First-principles data

rhombohedral CsRb2Au3Sb2 (R-3m)
functional: r2SCAN+rVV10
mean on site force constant (Cs): 18 N/m
mean on site force constant (Rb): 30 N/m
mean on site force constant (Au): 72 N/m
mean on site force constant (Sb): 121 N/m